Computed values

With r2SCAN+rVV10, we obtain for the reaction O-P(NMe2)2* + H2O → O-P(NMe2)(OH)* + HNMe2 (co-reactant's ligand exchange; following O-H* + P(NMe2)3 → O-P(NMe2)2* + HNMe2; the grafted P is bonded to one O of the surface) on α-cristobalite SiO2(101) surface with 4.9 single silanol groups/nm² (1.63 nm² cell) (remark: this method missed its lab check on barriers; a higher saddle may lie on the way; a lower path may exist) a barrier height ΔE‡ referenced to the adsorbed reactant state of 1.63 eV, an E(TS) − E(separated reactants) of 0.82 eV and a reverse energy barrier from the product state before desorption of 1.67 eV.

With RPBE//r2SCAN+rVV10, we obtain for the etch step (*Ge)2GeCl2 + HCl(g) → (*Ge)GeCl3 + *GeH (HCl breaking the Ge-Ge back bond; once the site has reacted with 1 HCl) on slab of Ge(111) whose top-layer atoms are each capped with one H (1.25 nm² cell) (remark: r2SCAN+rVV10 missed its lab check on barriers) a ΔE‡ relative to the adsorbed reactants of 1.91 eV, a ΔE‡ measured from the separated reactants of 1.90 eV and an energy barrier for the reverse reaction of 1.57 eV.